Simulation summary

Q: What does r2SCAN+rVV10 with HSE06 band edges give for F on S's site in BaZnSnS4 (space group Fdd2) (site 16b at 0.13 0.46 0.88)?
A: The (+/-) CTL above the VBM is 2.00 eV and the (+/-) CTL below the CBM is 1.41 eV.

Q: What does DFT (r2SCAN) give for a neutral boron vacancy in Pt2YB (space group P6222) (in the boron-rich limit)?
A: The E_f (unrelaxed) is 1.75 eV and the ΔM_net is 0.0 μB.

Task: estimate the RPA+ on HSE06's orbitals result for migration of the boron interstitial in InP (zinc-blende, charge state +3) (remark: The lowest form's or the saddle's largest moves, in the smaller cell and then in HSE06, add up to over 0.8 Å, so HSE06's value is less sure).
Answer: three-dimensional diffusion barrier 1.17 eV

Task: estimate the r2SCAN with HSE06 band edges result for the aluminum self-interstitial in Al4B6O15 (space group R3) (remark: further charges may be stable).
Answer: (2-/3-) CTL above the VBM 7.20 eV and (2-/3-) CTL below the CBM 0.56 eV